DFT results

Crystal, Space group, System, Method, Result
β-silicon nitride, P6_3/m, "(0001) slab, film thickness 4.4 Å", DFT (PBE), VBM depth below vacuum 5.82 eV
TiPtSi2, Pmn2_1, "(010) slab, film thickness 11.3 Å", DFT (PBEsol), workfunction 4.04 eV